First-principles data

Within r2SCAN, from the Fermi surface, YIr$_2$Si$_2$ (I4/mmm, No. 139) is found to have a mean plasma frequency of 4.46 eV. IrAl$_3$ (P6$_3$/mmc, No. 194) was studied in r2SCAN, from the Fermi surface, where its mean plasma frequency equals 3.45 eV. ScHfSi2 (Amm2) was studied in r2SCAN, from the Fermi surface, where its mean plasma frequency equals 3.52 eV. Within r2SCAN, from the Fermi surface, MnFe$_2$Co$_3$ (P4/mmm, No. 123) is found to have a mean plasma frequency of 4.73 eV. ScV2Al20 (Fd-3m) was studied in r2SCAN, from the Fermi surface, where its mean plasma frequency equals 2.61 eV. FeAl$_5$ (I4/mcm, No. 140) was studied in r2SCAN, from the Fermi surface, where its mean plasma frequency equals 2.68 eV. MnIr$_2$ (Cm, No. 8) was studied in r2SCAN, from the Fermi surface, where its mean plasma frequency equals 3.51 eV. Within r2SCAN, from the Fermi surface, Sr$_2$CuAl$_7$ (P4mm, No. 99) is found to have a mean plasma frequency of 4.04 eV. ReMnIr$_6$ (P-6m2, No. 187) was studied in r2SCAN, from the Fermi surface, where its mean plasma frequency equals 4.15 eV. Ir$_3$Cu (R-3m, No. 166) was studied in r2SCAN, from the Fermi surface, where its mean plasma frequency equals 7.61 eV. Co$_3$AlSi$_5$ (C2/c, No. 15) was studied in r2SCAN, from the Fermi surface, where its mean plasma frequency equals 4.97 eV. Within r2SCAN, from the Fermi surface, TiRh$_8$ (I4/mmm, No. 139) is found to have a mean plasma frequency of 4.70 eV. Tb$_2$HfAl$_9$ (P4/mmm, No. 123) was studied in r2SCAN, from the Fermi surface, where its mean plasma frequency equals 5.09 eV. Within r2SCAN, from the Fermi surface, TaCo$_2$Al$_5$ (I4/mmm, No. 139) is found to have a mean plasma frequency of 1.83 eV.